Formula, Symmetry, System, Theory, Remark, Result
alpha-Al2O3, R-3c, "Y on Al's site next to a vacancy of O, net spin 0 μB at charge +2 and 1 μB at charge +1, in a metastable form at charge +2", DD-r2SCAN, "such barriers missed their lab check, and real ones can be far lower", classical hole capture barrier at charge +1 from the configuration coordinate diagram 1.49 eV; Marcus barrier height for hole trapping at the defect with charge +1 1.39 eV
HfZrO4, Pc, "Ta on Hf's site, net spin 1 μB at charge -2 and 0 μB at charge -3", DD-r2SCAN, "one charge is never the lowest (negative U); a lower electronic state was found; such barriers missed their lab check, and real ones can be far lower", "ΔEb for electron capture, q = -2 (classical, from potential energy curves along the configuration coordinate) 0.08 eV; Marcus barrier for conduction-band electron capture by the -2 charge state 0.03 eV"